* cubic uranium monobismuthide in Pm3̄m: rVV10 (remark: without LO-TO splitting) highest Γ-point phonon frequency 91 cm^-1